Computed values

alpha-AlF3 (01-12), 6-fold coordinated site, reaction Al(CO)* + 3 F* → Al vacancy + AlF3(CO)(g) at a top Al atom (originally bonded to 6 F), surface area of 1.92 nm² per cell | HSE06-D3(BJ)//r2SCAN+rVV10 (remark: not checked against measurements; a state may be metastable) | E_des of the etch product 4.89 eV